Computed values

When a Cl atom (in Cl2H2O2V; bonded to V) of the adsorbed product of the step O-VOCl2* + H2O → O-VCl2(OH)2* (earlier: VOCl3 binds at O-H and loses Cl as HCl) on α-cristobalite SiO2(101) with 4.9 Q³ silanols/nm² (adsorbate coverage of 0.61 per nm²) is calculated with HSE06 ΔSCF on r2SCAN+rVV10 geometries (remark: not checked against measurements; the product may have lower forms), the chemical shift ΔE_b of the chlorine 2p3/2 binding energy relative to chlorine bonded to vanadium in VOCl3 vapour is -0.94 eV.

We ran r2SCAN ΔSCF on r2SCAN+rVV10 geometries on a Cl atom (bonded to Hf of the surface; accepting an H bond from N, accepting an H bond from O) of reacted HCl (split into Cl (on Hf) and H (on O)) on monoclinic HfO2(001) after amination, with bridge-bonded NH2 at 3.8 nm⁻² and bridge-bonded OH at 3.8 nm⁻² (adsorbate coverage of 0.95 per nm²) (remark: not checked against measurements; the surface is metastable, as it has a lower form; other products may be lower) and found that its chemical shift ΔE_b of the chlorine 2p3/2 binding energy relative to chlorine bonded to hydrogen in HCl vapour is -5.13 eV, its initial-state contribution to the Cl 2p3/2 core-level shift relative to Cl bonded to H in gas-phase HCl is -2.55 eV and its electronic relaxation part of the chlorine 2p3/2 XPS shift, referenced to Cl attached to H in HCl vapour is -2.58 eV.